Simulation summary

According to PBEsol, the band of the Si-O stretch of OH bonded to Si (mixed with the bend of OH bonded to Si; motion of the slab's own bonds; the lower in wavenumber of 2 such; one mode per cell) at the reacting site after the step O-SiMe3* + BCl3 → O-BCl2* + SiMe3Cl (earlier: SiMe3(NMe2) binds at O-H and loses NMe2 as HNMe2) on α-cristobalite SiO2(101) with 4.9 single silanols per nm² (1.6 nm² cell) (remark: not checked against measurements; the product may have lower forms; rough, from few k-points) has an infrared intensity (per cell, summed over both in-plane directions) of 24 km/mol.